When an O atom (bonded to 2 In and 1 Ga; 3.77 Å from the defect) at an O vacancy (charge 0; the missing O was bonded to 2 In and 1 Ga; nearest metals Ga at 1.8 Å, In at 1.8 Å, In at 2.7 Å, Ga at 2.9 Å and Zn at 3.3 Å) in a-InGaZnO4 (low density, 5.53 g/cc) is calculated with HSE06 on r²SCAN geometries (remark: such values missed their lab check; a learned potential made the glass), the ¹⁷O quadrupolar coupling constant C_Q is 3.96 MHz.